Computed values

Q: What does hybrid DFT (HSE06) give for the Zr_{Al} defect in wurtzite AlN (P6_3mc) (most stable geometry for each charge state) (remark: not checked against measurements)?
A: The relaxation volume (charge +1, Fermi level at the valence band top) is 8.4 Å³, the relaxation volume (charge +1, Fermi level at the conduction band bottom) is 15.4 Å³, the slope of the formation energy with tensile biaxial strain in the (001) plane (charge +1, Fermi level at the valence band top) is -119 meV/% and the slope of the formation energy with tensile strain under uniaxial stress along [100] (charge +1, Fermi level at the valence band top) is -42 meV/%.

Task: estimate the DFT (r2SCAN) result for the P_{i} defect in tetragonal GeO2 (at the global minimum of its migration energy profile) (remark: not checked against measurements).
Answer: relaxation volume (charge +3, Fermi level at the valence band top) 21.6 Å³ and relaxation volume (charge +3, Fermi level at the conduction band bottom) 46.3 Å³